HSE06 with spin-orbit coupling where it matters, at 300 K gives ZnBe3Se4 [P3m1] a m*_DOS,h (HSE06) of 0.80 m_e.